compound & system & functional & remark & infrared intensity gained (per cell, as that of one line of the same height) [km/mol] \\
\hline
hydroxylated α-cristobalite SiO$_{2}$(101) (single silanols, 4.9 OH/nm²) & gain peak (mostly the O-H stretch of hydrogen-bonded OH bonded to Si; the lower in wavenumber of 2 such) in the infrared difference spectrum (after less before, reacting groups only, field normal to the surface, 20 cm-1 line width) of the step Ge-O-H* + Hf(NMe2)4 → Ge-O-Hf(NMe2)3* + HNMe2 (earlier: GeCl4 binds at O-H and loses Cl as HCl, then H2O replaces the grafted group's Cl with OH, releasing HCl (three times)), 1.6 nm² supercell & r²SCAN+rVV10 & not checked against measurements; the product may have lower forms & 300 \\